DFT results

formula & symmetry & theory & calculated E$_{g}$^SOC [eV] \\
\hline
Ca$_{2}$NiIr & R3m, No. 160 & r2SCAN+rVV10 & 0.00 \\